Calculated properties

| Crystal | Space group | Case | Method | Remark | Result |
|---|---|---|---|---|---|
| Mg2Cu5Ga4 | Fmmm | neutral Cu vacancy (site 3 of 3), 33-atom cell | SOGGA | - | DOS near EF (about ±0.4 eV) 0.287 states/eV per atom |
| Ca2 Co4 Ga5 Ge1 | #1 | far pair | LDA | - | DOS near EF (about ±0.4 eV) 0.647 states/eV per atom |
| Au2 Ba1 Ca2 | #36 | - | HSE12s | - | DOS near EF (about ±0.4 eV) 0.608 states/eV per atom |
| Al4 C1 N3 Ti8 | #164 | O substituting for N (O_N) (site 2 of 2), 11.1% O | LDA | - | DOS near EF (about ±0.4 eV) 0.447 states/eV per atom |
| Zr6AuGa | Pm-3 | neutral Zr-on-Au antisite, 32-atom cell | r2SCAN+D3(BJ)-ATM | - | DOS near EF (about ±0.4 eV) 1.003 states/eV per atom |
| B1 Ni1 | #63 | Br substituting for B (Br_B), 1 in 12 | r2SCAN-L | - | DOS near EF (about ±0.4 eV) 0.411 states/eV per atom |
| Ni5 Si1 | #65 | - | PBEsol | - | DOS near EF (about ±0.4 eV) 1.143 states/eV per atom; spin polarization P close to the Fermi level -13.65 %; max. atomic spin moment ms 0.162 μB |
| Co1 Fe2 Pd9 | #123 | - | PBEsol | - | DOS near EF (about ±0.4 eV) 1.141 states/eV per atom; spin polarization P close to the Fermi level -53.80 %; max. atomic spin moment ms 3.288 μB |
| As4 U3 | #220 | Pb substituting for As (Pb_As), 1 in 16 | PBEsol | - | DOS near EF (about ±0.4 eV) 2.146 states/eV per atom; spin polarization P close to the Fermi level 71.63 %; net spin magnetic moment per cell 23.06 μB; max. atomic spin moment ms 1.731 μB |
| Ag3 Ba2 Pd1 Sb4 | #115 | neutral Ag self-interstitial (Ag_i), 30-atom cell | PBEsol | doubtful | DOS near EF (about ±0.4 eV) 0.349 states/eV per atom |
| Ca1 Ir1 Sn1 | #157 | - | revTPSS | - | DOS near EF (about ±0.4 eV) 0.487 states/eV per atom |
| SrLa2Ag | P4mm | Na substituting for Sr, 1 in 8 | HSE06 | - | DOS near EF (about ±0.4 eV) 1.004 states/eV per atom |
| Al1 In2 N2 P1 | #6 | Se substituting for P (Se_P) (next to 4 In), 1 in 4 | HSE06 | - | DOS near EF (about ±0.4 eV) 0.115 states/eV per atom |
| Au1 Be12 | #139 | Pd substituting for Au (Pd_Au), 1 in 4 | HSE06 | - | DOS near EF (about ±0.4 eV) 0.177 states/eV per atom |
| As3 Te1 Y4 | #194 | Se substituting for Te (Se_Te), 1 in 6 | r2SCAN+SOC | - | DOS near EF (about ±0.4 eV) 0.247 states/eV per atom |
| S5 Ta1 Te3 W3 | #6 | P substituting for S (P_S) (site 2 of 5), 1 in 10 | r2SCAN+rVV10 | - | DOS near EF (about ±0.4 eV) 0.355 states/eV per atom |